We ran GFN1-xTB (tight binding) on ordered Al$_{0.125}$Ga$_{0.875}$P$_{0.25}$As$_{0.75}$ (Cm, No. 8) and found that its cell volume per atom is 23.3 Å^3/atom.
When the (001) surface of LiGaO2 (I41/amd) (4.3 Å film) is calculated with DFT (LDA) (remark: doubtful: it includes the strain energy of another functional's geometry), the surface energy per unit area is 1.40 J/m².
When A15 Nb3Al (Pm-3n) is calculated with DFT-PBEsol, the D(E) averaged from about 0.4 eV below to about 0.4 eV above E$_F$ is 1.259 states/eV per atom.
We ran MACE-MPA-0 (machine-learned potential) on the (100) surface of WMoB2 (I-4m2) (7.8 Å film) and found that its surface energy per unit area is 3.46 J/m².
We ran PBE+D3(BJ) on an atomically thin sheet of rhombohedral Sb$_2$Se$_3$ (R-3m, No. 166) (1-layer slab) and found that its directionally averaged hole effective mass (harmonic mean) is 0.589 mₑ.
We ran DFT-PBE on a (110)-oriented surface of Co$_2$FeAl (P4/mmm, No. 123) (6.1 Å thick) and found that its avg. NN distance r$_{NN}$ is 2.428 angstrom, its slab thickness between the outermost nuclei is 4.330 angstrom and its minimum nearest-neighbour distance is 2.404 angstrom.
When D022 VAl$_3$ is calculated with DFT (r2SCAN), the D(E) averaged from about 0.2 eV below to about 0.2 eV above E$_F$ is 0.214 states/eV per atom and the Fermi-surface average of v$_F$ is 2.029 10⁵ m/s.
When a (0001)-oriented surface of Sr$_3$CrN$_3$ (P6$_3$/m, No. 176) (7.9 Å thick) is calculated with DFT-PBEsol (remark: doubtful: it includes the strain energy of another functional's geometry), the surface energy per unit area is 0.75 J/m².